Calculated properties

formula; symmetry; case; functional; remark; result
amorphous In-Ga-Zn oxide (In:Ga:Zn = 10:1:1); -; In atom (bonded to 5 O at 2.04 to 2.33 Å), defect-free, quenched sample 4; r2SCAN meta-GGA; "such values missed their lab check, which had only other elements; a learned potential made the glass"; "C_Q(¹¹⁵In) 174 MHz; EFG asymmetry parameter η 0.62"
AlN(10-10), with one F on each top Al and one H on each top N; -; etch step *AlF + HF(g) → *AlF-F + H (on 1 N) (HF splitting its H-F bond), 0.93 nm² cell; r2SCAN+rVV10; the saddle covers only a later part of the step; "Al-F distance at the transition state (a bond that the reaction forms) 1.84 Å; scissile F–H bond length in the transition structure 1.06 Å; lower limit for the imaginary reaction-coordinate frequency of the activated complex 646 1/cm"
free-standing (100) slab of monoclinic (P21/c) HfO2 with 6 cation layers; -; H2O uptake: 2 per 27 Å² per face; one-shot HSE06 on r2SCAN+rVV10 orbitals and geometries; "not checked against measurements; sensitive to the arrangement of H; the k-mesh can miss a band edge"; "average ionization potential of the two surfaces 7.91 eV; electron affinity averaged over both surfaces 1.96 eV; calculated band gap (counting any surface states) 5.94 eV"
the gas-phase reaction PtI2 → PtI + I; -; -; CCSD(T)//PBE0-D3(BJ); "not checked against measurements; spin-orbit coupling is treated only roughly; a large T1 diagnostic; the program warned about an electronic state"; bond dissociation enthalpy at 298 K 221.3 kJ/mol
CH on the (111) surface of iridium precovered with 5.8 oxygen atoms per nm²; -; cell cross-section 1.03 nm^2; RPBE//rev-vdW-DF2; the same calculation in rev-vdW-DF2 missed its lab check on clean surfaces; "ΔE_form (ref. CH4(g) and H2(g)) 1.33 eV; weakening of adsorption relative to the clean surface (positive if weaker) 0.51 eV"
OH-terminated α-cristobalite SiO2(101) bearing 4.9 single Si–OH groups per square nanometer; -; "surface Si atom (bonded to 3 O, and to N of the adsorbate; 1.4 Å below the adsorbate-free surface's top heavy atom) beside reacted HNCO (turned into CH2NO2 (with OH from the slab, on Si)), coverage 0.61 × 10¹⁴ cm⁻²"; r2SCAN on r2SCAN+rVV10 geometries; other products may be lower; "Si Bader charge (ground state) 3.21 e; atoms-in-molecules (AIM) charge on Si with the core vacancy present and its charge counted 3.42 e"
AlH2(N(CH3)2)/Al3Sc(111) (Al/Sc termination); -; -; r2SCAN+rVV10//rev-vdW-DF2; the same calculation in rev-vdW-DF2 missed its lab check on binding energies; "Gibbs free energy change on adsorption (harmonic) at 200 °C and 10 Pa -0.80 eV; Gibbs free energy change on adsorption (harmonic) at 300 °C and 10 Pa -0.52 eV; Gibbs free energy change on adsorption (harmonic) at 400 °C and 10 Pa -0.25 eV"
cobalt disilicide; Fm-3m; jump of one host Si atom into a neighboring Si vacancy, jump distance 2.66 Å, fractional displacement (0, 0, 0.5); RPBE; "not checked against measurements; may depend on the cell's size"; migration barrier 1.60 eV